[PBEsol on HSE06 geometries] HfO2 (space group Pca2_1, #29), substitutional Sc impurity at the Hf site next to a substitutional Ta impurity at the Hf site, charge +1, spin 1/2, about C1 symmetry, nucleus: Sc with 7 O at 2.10 to 2.30 Å, part of the defect, 2.15 Å from the atom with the most spin (remark: the electron may be partly the host's own): integrated spin magnetization in the atom's Voronoi volume = -0.010 electrons
[r2SCAN] W (space group Im-3m, #229), unsupported (110) film with a thickness of 1.12 nm, made, 5 atomic layers, with 7 O atoms/nm² adsorbed in an ordered layer on the top face, 300 K, current along [001] (remark: not checked against measurements): ballistic-limit G/W (chemical potential shift Δμ = -0.2 eV) = 10.7 G₀/nm, ballistic-limit G/W (chemical potential shift Δμ = -0.1 eV) = 10.9 G₀/nm, ballistic-limit G/W (chemical potential shift Δμ = +0.1 eV) = 11.6 G₀/nm, ballistic-limit G/W (chemical potential shift Δμ = +0.2 eV) = 11.5 G₀/nm
[PBEsol] Rh (space group Fm-3m, #225), Mo randomly substituted for Rh, 2.9 per 100 lattice sites: ρ = 12.6 g cm⁻³, (V − V_perfect)/V_perfect at equal number of lattice sites (uncertainty ≥ 0.5 pp) = 0.4 %
[LAK ΔSCF on r2SCAN geometries] non-crystalline In–Ga–Zn oxide with [In]:[Ga]:[Zn] = 3:2:1, O atom (neighbours Ga at 1.91 Å (which has 4 O), Zn at 2.02 Å (4 O), In at 2.16 Å (6 O), In at 2.37 Å (6 O)), defect-free, quenched sample 7 (remark: not checked against measurements; a learned potential made the glass): O 1s core-level binding energy shift relative to the O average in the defect-free film = 0.48 eV
[optB88-vdW on rev-vdW-DF2 geometries] unfunctionalized AlN(10-10), ordered monolayer of the amine C6H7N (R-NH2 → RNH2*, R = phenyl), 4.32 molecules per nm², 2 per cell (remark: this kind of calculation missed its lab check; such changes were mostly too negative; protons moved, so the layer isn't quite the equation's product): ΔΦ (vacuum level shift, no band bending) = -0.46 eV
[HSE06] cubic BN, substitutional Pb impurity at the B site (remark: spin-orbit coupling matters here, and is left out; the host's gap may be too narrow; not converged with the cell's size; this method missed its lab check): (0/+) thermodynamic transition level above the valence band edge = 4.91 eV, (0/+) thermodynamic transition level below the conduction band edge = 0.88 eV
[RPBE//r2SCAN+rVV10] initially bare α-Al2O3(1-102), after replacing 0.8 O per nm² by S, 1.22 nm² cell: change in the vacuum level from the unmodified surface, with potentials aligned deep in the slab = 0.38 eV
[RPBE ΔSCF on r2SCAN+rVV10 geometries] Ta(110) (clean surface), surface Ta atom (bonded to 10 Ta, and to O of the adsorbate; level with the adsorbate-free surface's top heavy atom; one of 4 alike) beside intact adsorbed Mo(CO)6, coverage 0.81 per nm² (remark: its lab check passed, but had no case like this): binding energy of the Ta 4f7/2 photoemission line (zero at the Fermi level, calibrated using one measured line) = 22.14 eV, XPS chemical shift of Ta 4f7/2 from the substrate component = 0.58 eV
[binary-encounter-Bethe (BEB) theory on G0W0 levels//ωB97X-D3(BJ)] gaseous SnEtCl3, name: trichloro(ethyl)tin (remark: not checked against measurements): total EI cross section (100 eV) = 18.6 Å², total EI cross section (200 eV) = 14.2 Å², total EI cross section (500 eV) = 8.09 Å², total EI cross section (1000 eV) = 4.84 Å²
[r2SCAN+rVV10] Si(100)-(2×1):F with F–Si–Si–F dimers, O atom (in CO2; bonded to C, and to Si of the surface) of reacted CO2 (inserted into a surface Si-Si bond), coverage 0.85 per nm² (remark: other products may be lower): d(O–C) = 1.37 Å, O(adsorbate)-Si(surface) bond distance = 1.65 Å, z − z(top heavy atom of the adsorbate-free surface) = -0.2 Å
[PBEsol] NbOI2-type NbOCl2 monolayer, at -2% biaxial strain, relaxed from a polar start (remark: not checked against measurements; it has no polar well): repeat distance along the metal-oxygen chains = 3.791 Å, cell length along the halogen-bridged axis = 6.517 Å, geometric thickness (between the outermost planes of atomic centers) = 3.89 Å, metal dimerization, long minus short metal-metal distance across the halogen bridges = 0.734 Å, 2D stress along the M–O chain direction, tension positive = -2.58 N/m, 2D stress along the halide-bridging axis, tensile taken as positive = -1.44 N/m
[r2SCAN on HSE06 geometries] 4H-SiC (space group P6_3mc, #186), substitutional B impurity at the Si site next to a C antisite on the Si site, 4H polytype, charge 0, spin 1/2, on the quasi-cubic site of Si and the quasi-cubic site of Si, about C1 symmetry, nucleus: C with 1 C at 1.57 Å and 2 Si at 1.90 to 1.92 Å, with the most spin (remark: in a test radical the isotropic part was over 25% off the all-electron value): isotropic ¹³C hyperfine coupling constant = 148 MHz, dipolar ¹³C hyperfine coupling constant T (A∥ = a_iso + 2T) = 62.5 MHz
[r2SCAN+rVV10] α-cristobalite SiO2(101) with 4.9 single silanols per nm², etch step (*O)3SiF + H2O(g) → (*O)2SiF(OH) + *OH (H2O breaking the Si-O back bond; biaxially strained by -2%), 1.57 nm² cell: Si-O distance at the transition state (a bond that the reaction forms) = 1.76 Å, O-H distance at the transition state (a bond that the reaction forms) = 1.34 Å, scissile O–H bond length in the transition structure = 1.11 Å, scissile Si–O bond length in the transition structure = 2.07 Å, lower bound on the imaginary frequency of the transition state = 702 cm-1
[DD-r2SCAN + one-dimensional multiphonon theory with HSE06 coupling] GaN, substitutional Li impurity at the Ga site next to a substitutional S impurity at the N site, net spin 2 μB at charge +1 and 1 μB at charge 0 (remark: from an extrapolated curve; such values missed their lab check badly, and real capture can be far faster): hole-capture cross section of the 0 charge state at 300 K, direct multiphonon process = 2.4e-14 cm²
[r2SCAN] alpha-Ga2O3 (space group R-3c, #167), interstitial Zn, charge +2: Zn–O interatomic distance (6 closest O neighbours) = 2.05 Å, radial force constant kr between Zn and each of its 6 nearest O neighbours = 4.4 eV/Å², Zn–Ga interatomic distance (2 closest Ga neighbours) = 2.34 Å, radial force constant kr between Zn and each of its 2 nearest Ga neighbours = 8.7 eV/Å²
[r2SCAN] NiSi2 (fluorite, C1), Σ11 (113)[1-10] symmetric tilt GB, Co on Ni site, substituting on the most open Ni site, one solute atom per 0.72 nm² (remark: not checked against measurements): solute binding energy relative to a substitutional site in bulk NiSi2, negative if bound = 0.36 eV
[PBEsol ΔSCF on r2SCAN+rVV10 geometries] hydroxylated (001) surface of anatase TiO2 with 4.7 terminal OH groups per nm², surface Ti atom (bonded to 5 O, and to O of the adsorbate; 1.6 Å below the adsorbate-free surface's top heavy atom; one of 2 alike) beside intact adsorbed Si(nPr)(OMe)3, coverage 0.78 per nm² (remark: its lab check passed, but had no case like this; the real surface's full reconstruction is left out; less sure, as electrons probably drifted into a level that the hole pulls down; less sure for a transition metal in a compound): XPS chemical shift of Ti 2p3/2 from the substrate component = -0.08 eV
[ωB97X-D3(BJ)] gas-phase protolysis AlH(CH3CH(CH3)O)(CH3) + H2 → AlH2(CH3CH(CH3)O) + CH4: d(Al-C) for the reacting bond of reactant 1 = 1.94 Å, Al–C Mayer bond order in the first reactant (reacting bond) = 1.09, Hirshfeld charge q_Al in reactant 1 = 0.58 e, H–H distance of the second reactant's reacting bond = 0.76 Å, Mayer bond order for the H-H bond of the second reactant that undergoes reaction = 1.00
[r2SCAN ΔSCF on HSE06 geometries] amorphous SiO2 on amorphous InGaZnO4, O atom (bonded to 2 Zn at 1.98 to 2.00 Å and 2 In at 2.19 Å; 2.7 Å from the defect's centre; 6.4 Å into the amorphous InGaZnO4 from the interface) at interstitial O (charge -2; 4.4 Å into the amorphous InGaZnO4 from the interface) in a stack (remark: atoms' shifts narrowly missed their lab check; one small model of the interface; atoms move off their sites; not converged with the cell's size): O 1s binding energy shift with respect to the same atom without the defect = -0.52 eV
[r2SCAN+rVV10] adsorbed tungsten cluster of 6 atoms on clean monoclinic WO3(001), lowest form found, unreacted with the surface (remark: this method missed its lab check; includes a change of depth between the clusters; rests on an intact structure that is metastable against reacting with the surface): E_4 + E_2 − EN (adsorbed clusters, N the total number of atoms) = 0.76 eV
[r2SCAN] non-crystalline In–Ga–Zn oxide with [In]:[Ga]:[Zn] = 2:3:1, O atom (bonded to 3 Ga; 2.55 Å from the defect) at interstitial H (charge -1; as H on metal; nearest metals Ga at 1.5 Å, Ga at 2.4 Å, Ga at 2.8 Å, Ga at 3.1 Å and Ga at 3.3 Å) (remark: not checked against measurements; a learned potential made the glass; usually not the lowest form at this charge; includes a lasting rearrangement of the glass; without the cell's charged background, about 0.2 eV higher per unit of positive charge; with the core hole its sign may differ): initial-state O 1s binding energy relative to the average for oxygen in the defect-free film = -0.23 eV, change in the atom's initial-state O 1s binding energy on introducing the defect = -0.10 eV
[RPBE//rev-vdW-DF2] reaction Hf(CH3O)(MeCp)2(CH3)(g) + SiH3Cl(g) → HfSi(s) + 2 cyclo[C(CH2)CHCHCHCH](g) + HCHO(g) + 2 H2(g) + CH4(g) + HCl(g) (remark: this method missed its lab check, putting depositions too far uphill): reaction energy from total electronic energies = 4.67 eV, reaction free energy ΔG(T = 200 °C, pi = 1 bar for each gas) = 0.97 eV, reaction free energy ΔG(T = 300 °C, pi = 1 bar for each gas) = 0.30 eV, reaction free energy ΔG(T = 400 °C, pi = 1 bar for each gas) = -0.36 eV
[r2SCAN on r2SCAN+rVV10 geometries] bare monoclinic-phase ZrO2 (-111) substrate, Br atom (bonded to O and Zr of the surface) of reacted Br2 (split into Br (on Zr) and Br (on O and Zr)), coverage 0.75 per nm² (remark: other products may be lower; less sure, as electrons probably drifted into a level that the hole pulls down): final-state partial charge on Br from Bader analysis, including the charge of the core hole = 0.58 e, adsorbate's uptake of Bader electrons in response to core ionisation (overstates the charge transfer) = 0.51
[r2SCAN] alpha-SnO, substitutional Na impurity at the Sn site next to interstitial H, charge 0 (remark: such values missed their lab check): defect-induced change in the 1s binding energy of one oxygen atom 1.3 Å from the center of the defect (initial-state model, relative to the perfect crystal) = 0.45 eV, defect-induced change in the 1s binding energy of one oxygen atom 2.3 Å from the center of the defect (initial-state model, relative to the perfect crystal) = -0.45 eV, defect-induced change in the 1s binding energy of one oxygen atom 2.9 Å from the center of the defect (initial-state model, relative to the perfect crystal) = -0.32 eV, defect-induced change in the 1s binding energy of one oxygen atom 3.2 Å from the center of the defect (initial-state model, relative to the perfect crystal) = -0.48 eV, defect-induced change in the 1s binding energy of one oxygen atom 3.7 Å from the center of the defect (initial-state model, relative to the perfect crystal) = -0.01 eV, defect-induced change in the 1s binding energy of one oxygen atom 3.8 Å from the center of the defect (initial-state model, relative to the perfect crystal) = -0.19 eV